DFT-PBEsol predicts that the (100) surface of tetragonal Al<sub>4</sub>Co<sub>2</sub>CuRu (space group I4/mmm) (7.9 Å film) has a work function of 4.88 eV.
DFT (LDA) gives monoclinic GeNiSiZr<sub>2</sub> (space group C2/m) a computed band gap of 0.00 eV.
DFT-HSE06 predicts that Zn replacing Pt (site 2 of 2) in D024 Pt<sub>3</sub>Ti (space group P6<sub>3</sub>/mmc) (1 in 24) (remark: doubtful: it includes the strain energy of another functional's geometry) has a substitution energy of 0.56 eV.
DFT-PBEsol predicts that O replacing N (site 6 of 6) in monoclinic GaIn<sub>3</sub>N<sub>6</sub>Sc<sub>2</sub> (space group Cm) (1 in 24) has a substitution energy of -2.20 eV.
DFT-r2SCAN predicts that a (100) thin film of Cd<sub>2</sub>HgTe<sub>3</sub> (about 14 Å thick ({11-20} on the underlying hexagonal axes), with Se for the outermost Te) has an electron affinity of 4.34 eV.
PBEsol+U gives Co substituting for Si in Mg2SiO4 (space group Fd-3m) (1 in 8) a net spin moment of the cell of 5.001 μB and a largest spin moment on one atom of 3.196 μB.
DFT-r2SCAN gives a neutral vacant Ga site in rhombohedral Co<sub>4</sub>Ga<sub>2</sub>MnV (space group R-3m) (32-atom cell) (remark: doubtful) a density of states within about 0.4 eV of the Fermi level of 0.593 states/eV per atom, a spin polarisation near the Fermi level of 18.67 %, a net spin moment of the cell of 21.95 μB and a largest spin moment on one atom of 3.359 μB.
DFT-r2SCAN predicts that the (10-10) surface of hexagonal AlCo<sub>3</sub>Nb<sub>2</sub> (space group P6<sub>3</sub>/mmc) (8.4 Å film) has a mean distance to the nearest neighbour of 2.387 Å, a distance between the film's outermost nuclei of 7.099 Å and a shortest distance between two atoms of 2.145 Å.